DFT results

Sn4PbAs2 in P1 was studied in PET-OMat-S (machine-learned potential), where its bulk elastic modulus equals 23 GPa.
Within DFT (r2SCAN), Ge2 O6 Ti1 in No. 162 is found to have a bulk elastic modulus of 246 GPa.
Within DFT (r2SCAN), RuCo4Al5 in P4/mmm is found to have a bulk elastic modulus of 201 GPa.
Within MACE-MPA-0 (machine-learned potential), Na2InFeO4 in P2/m is found to have a bulk elastic modulus of 99 GPa.
Within MEAM (force field), Ni5 Ti1 in No. 65 is found to have a bulk elastic modulus of 164 GPa.
B4 Nb1 in No. 71 was studied in DFT (PBEsol), where its bulk elastic modulus equals 255 GPa.
Within DFT (r2SCAN), Au3 Nb1 S2 Se2 in No. 35 is found to have a bulk elastic modulus of 37 GPa.
Within DFT (PBEsol), Au3 Na1 S2 Se2 Zr1 in No. 35 is found to have a bulk elastic modulus of 46 GPa.
Within DFT (PBEsol), Cd1 Cl3 Na1 in No. 148 (constrained to the NaCdBr3 lattice) is found to have a bulk elastic modulus of 10 GPa.
Within MACE-MPA-0 (machine-learned potential), Co2 Cu1 Nb3 in No. 123 is found to have a bulk elastic modulus of 163 GPa.
Within MACE-MPA-0 (machine-learned potential), Hf3 Li1 O6 in No. 8 is found to have a bulk elastic modulus of 158 GPa.
Within MACE-MPA-0 (machine-learned potential), Mg1 Ni1 O2 in No. 123 is found to have a bulk elastic modulus of 166 GPa.